Calculated properties

Formula; Space group; Theory; Calculated bandgap energy [eV]
PbGe7; P3m1; PBEsol; 0.00
Pb3GeSn2; Imm2; r²SCAN; 0.00